crystal  symmetry  theory  result
EuPt4B  #191  r²SCAN  states at the Fermi level 0.98 per eV per atom
BaLa2CrO5  Immm  HSE  calculated band gap 1.27 eV
Tb3ReB7  #63  r²SCAN  mean Bader basin volume (Tb) 15.2 Å³; mean Bader basin volume (Re) 14.8 Å³; mean Bader basin volume (B) 10.2 Å³
CsBe2SbCl8  R-3  r2SCAN+rVV10  electron mass (in the ab plane) 3.9 m_e; electron mass (along c) 7.4 m_e